DFT results

We ran r2SCAN+rVV10 on amorphous Al-Mg-Y-O (cation ratio Al:Mg:Y = 70:24:6) (remark: a learned potential made the glass; this method failed its lab check; its conductivities tend to be low) and found that its κ_AF at 100 K is 0.544 W/mK, its κ_AF at 150 K is 0.852 W/mK, its κ_AF at 200 K is 1.08 W/mK, its κ_AF at 250 K is 1.25 W/mK, its κ_AF at 400 K is 1.53 W/mK and its κ_AF at 500 K is 1.62 W/mK.
We ran r2SCAN+rVV10 on amorphous C:H (24 at.% H, mass density 2.646 g cm⁻³) (remark: a learned potential made the glass; the glass is under strong stress; this method failed its lab check; its conductivities tend to be low) and found that its κ_AF at 100 K is 0.431 W/mK, its κ_AF at 150 K is 0.813 W/mK, its κ_AF at 200 K is 1.20 W/mK, its κ_AF at 250 K is 1.55 W/mK, its κ_AF at 400 K is 2.32 W/mK and its κ_AF at 500 K is 2.64 W/mK.
We ran r2SCAN+rVV10 on amorphous Si89Al11 oxynitride with 56% N (remark: a learned potential made the glass; this method failed its lab check; its conductivities tend to be low) and found that its κ_AF at 600 K is 1.55 W/mK.
When amorphous Si0.421N0.579:H (5 at.% H, mass density 2.577 g cm⁻³) is calculated with r2SCAN+rVV10 (remark: a learned potential made the glass; the glass is under strong stress; this method failed its lab check; its conductivities tend to be low), the κ_AF at 100 K is 0.468 W/mK, the κ_AF at 150 K is 0.755 W/mK, the κ_AF at 200 K is 0.976 W/mK, the κ_AF at 250 K is 1.14 W/mK, the κ_AF at 400 K is 1.42 W/mK and the κ_AF at 500 K is 1.51 W/mK.
When amorphous Hf-doped ZnO (20 cation % Hf) is calculated with r2SCAN+rVV10 (remark: a learned potential made the glass; this method failed its lab check; its conductivities tend to be low), the κ_AF at 100 K is 0.432 W/mK, the κ_AF at 150 K is 0.561 W/mK, the κ_AF at 200 K is 0.650 W/mK, the κ_AF at 250 K is 0.712 W/mK, the κ_AF at 400 K is 0.805 W/mK and the κ_AF at 500 K is 0.832 W/mK.
We ran r2SCAN+rVV10 on amorphous (Ti0.84Te0.16)O2 (remark: a learned potential made the glass; this method failed its lab check; its conductivities tend to be low) and found that its κ_AF at 600 K is 1.22 W/mK.
When amorphous Si-B-Li-O (cation ratio Si:B:Li = 50:45:5) is calculated with r2SCAN+rVV10 (remark: a learned potential made the glass; the cells have voids; this method failed its lab check; its conductivities tend to be low), the κ_AF at 100 K is 0.381 W/mK, the κ_AF at 150 K is 0.522 W/mK, the κ_AF at 200 K is 0.625 W/mK, the κ_AF at 250 K is 0.704 W/mK, the κ_AF at 400 K is 0.856 W/mK and the κ_AF at 500 K is 0.917 W/mK.
When amorphous Hf58Sr42 oxynitride with 35% N is calculated with r2SCAN+rVV10 (remark: a learned potential made the glass; this method failed its lab check; its conductivities tend to be low), the κ_AF at 100 K is 0.388 W/mK, the κ_AF at 150 K is 0.496 W/mK, the κ_AF at 200 K is 0.571 W/mK, the κ_AF at 250 K is 0.624 W/mK, the κ_AF at 400 K is 0.706 W/mK and the κ_AF at 500 K is 0.731 W/mK.
When amorphous Hf-Al-Ti-Zr-O (cation ratio Hf:Al:Ti:Zr = 57:31:6:6) is calculated with r2SCAN+rVV10 (remark: a learned potential made the glass; this method failed its lab check; its conductivities tend to be low), the κ_AF at 100 K is 0.382 W/mK, the κ_AF at 150 K is 0.553 W/mK, the κ_AF at 200 K is 0.687 W/mK, the κ_AF at 250 K is 0.788 W/mK, the κ_AF at 400 K is 0.957 W/mK and the κ_AF at 500 K is 1.01 W/mK.
When amorphous Zr-Ta-Ge-O (cation ratio Zr:Ta:Ge = 60:23:17) is calculated with r2SCAN+rVV10 (remark: a learned potential made the glass; this method failed its lab check; its conductivities tend to be low), the κ_AF at 600 K is 1.02 W/mK.
We ran r2SCAN+rVV10 on amorphous arsenic-tellurium-selenium (32 at.% As, 42 at.% Te and 26 at.% Se) (remark: a learned potential made the glass; this method failed its lab check; its conductivities tend to be low) and found that its κ_AF at 100 K is 0.123 W/mK, its κ_AF at 150 K is 0.128 W/mK, its κ_AF at 200 K is 0.129 W/mK, its κ_AF at 250 K is 0.130 W/mK, its κ_AF at 400 K is 0.131 W/mK and its κ_AF at 500 K is 0.132 W/mK.
When amorphous SiC6.692 (mass density 2.571 g cm⁻³) is calculated with r2SCAN+rVV10 (remark: a learned potential made the glass; this method failed its lab check; its conductivities tend to be low), the κ_AF at 600 K is 2.10 W/mK.
We ran r2SCAN+rVV10 on amorphous ITO (Sn:In = 63:37) (remark: a learned potential made the glass; this method failed its lab check; its conductivities tend to be low) and found that its κ_AF at 100 K is 0.442 W/mK, its κ_AF at 150 K is 0.588 W/mK, its κ_AF at 200 K is 0.691 W/mK, its κ_AF at 250 K is 0.763 W/mK, its κ_AF at 400 K is 0.875 W/mK and its κ_AF at 500 K is 0.909 W/mK.
We ran r2SCAN+rVV10 on amorphous Hf-Lu-Ta-La-O (cation ratio Hf:Lu:Ta:La = 67:18:9:6) (remark: a learned potential made the glass; this method failed its lab check; its conductivities tend to be low) and found that its κ_AF at 100 K is 0.411 W/mK, its κ_AF at 150 K is 0.559 W/mK, its κ_AF at 200 K is 0.671 W/mK, its κ_AF at 250 K is 0.751 W/mK, its κ_AF at 400 K is 0.880 W/mK and its κ_AF at 500 K is 0.920 W/mK.
When amorphous silicon-boron-carbon-hydrogen (37 at.% Si, 18 at.% B, 5 at.% C and 40 at.% H, density 2.195 g/cm³) is calculated with r2SCAN+rVV10 (remark: a learned potential made the glass; the alloy has partly unmixed; this method failed its lab check; its conductivities tend to be low), the κ_AF at 600 K is 0.682 W/mK.
We ran r2SCAN+rVV10 on amorphous Hf83Al17 oxide (remark: a learned potential made the glass; this method failed its lab check; its conductivities tend to be low) and found that its κ_AF at 100 K is 0.405 W/mK, its κ_AF at 150 K is 0.571 W/mK, its κ_AF at 200 K is 0.702 W/mK, its κ_AF at 250 K is 0.799 W/mK, its κ_AF at 400 K is 0.960 W/mK and its κ_AF at 500 K is 1.01 W/mK.
We ran r2SCAN+rVV10 on amorphous Hf-La-Al-Zr-O (cation ratio Hf:La:Al:Zr = 37:31:25:7) (remark: a learned potential made the glass; this method failed its lab check; its conductivities tend to be low) and found that its κ_AF at 100 K is 0.380 W/mK, its κ_AF at 150 K is 0.526 W/mK, its κ_AF at 200 K is 0.636 W/mK, its κ_AF at 250 K is 0.715 W/mK, its κ_AF at 400 K is 0.842 W/mK and its κ_AF at 500 K is 0.881 W/mK.
We ran r2SCAN+rVV10 on amorphous C63Si32H5 at 2.841 g/cm³ (remark: a learned potential made the glass; this method failed its lab check; its conductivities tend to be low) and found that its κ_AF at 100 K is 0.479 W/mK, its κ_AF at 150 K is 0.780 W/mK, its κ_AF at 200 K is 1.00 W/mK, its κ_AF at 250 K is 1.16 W/mK, its κ_AF at 400 K is 1.41 W/mK and its κ_AF at 500 K is 1.49 W/mK.
We ran r2SCAN+rVV10 on amorphous Hf68Zr17Al10Si5 oxynitride with 50% N (remark: a learned potential made the glass; this method failed its lab check; its conductivities tend to be low) and found that its κ_AF at 600 K is 0.949 W/mK.
When amorphous IGO (Ga:In = 57:43) is calculated with r2SCAN+rVV10 (remark: a learned potential made the glass; this method failed its lab check; its conductivities tend to be low), the κ_AF at 100 K is 0.462 W/mK, the κ_AF at 150 K is 0.610 W/mK, the κ_AF at 200 K is 0.709 W/mK, the κ_AF at 250 K is 0.778 W/mK, the κ_AF at 400 K is 0.885 W/mK and the κ_AF at 500 K is 0.917 W/mK.
We ran r2SCAN+rVV10 on amorphous germanium-silicon-selenium-sulfur (29 at.% Ge, 30 at.% Si, 22 at.% Se and 19 at.% S) (remark: a learned potential made the glass; this method failed its lab check; its conductivities tend to be low) and found that its κ_AF at 100 K is 0.197 W/mK, its κ_AF at 150 K is 0.220 W/mK, its κ_AF at 200 K is 0.231 W/mK, its κ_AF at 250 K is 0.237 W/mK, its κ_AF at 400 K is 0.244 W/mK and its κ_AF at 500 K is 0.246 W/mK.
When amorphous Si59B23Ti18 oxide is calculated with r2SCAN+rVV10 (remark: a learned potential made the glass; this method failed its lab check; its conductivities tend to be low), the κ_AF at 600 K is 0.937 W/mK.
When amorphous In-Hf-Zn-Sn-O (cation ratio In:Hf:Zn:Sn = 50:24:14:12) is calculated with r2SCAN+rVV10 (remark: a learned potential made the glass; this method failed its lab check; its conductivities tend to be low), the κ_AF at 100 K is 0.437 W/mK, the κ_AF at 150 K is 0.576 W/mK, the κ_AF at 200 K is 0.675 W/mK, the κ_AF at 250 K is 0.744 W/mK, the κ_AF at 400 K is 0.851 W/mK and the κ_AF at 500 K is 0.883 W/mK.
When amorphous germanium-tellurium (21 at.% Ge and 79 at.% Te) is calculated with r2SCAN+rVV10 (remark: a learned potential made the glass; this method failed its lab check; its conductivities tend to be low), the κ_AF at 600 K is 0.129 W/mK.